DFT results

| Compound | Symmetry | Method | Remark | Heat of formation [eV atom⁻¹] |
|---|---|---|---|---|
| gold indium tin antimonide Au₄InSn₂Sb | I4/mmm | WC | doubtful: it includes the strain energy of another functional's geometry | -0.03 |
| Mg-Cu-Ga compound Mg₆CuGa₂ | P6̄2m | SevenNet-l3i5 (machine-learned potential) | - | -0.12 |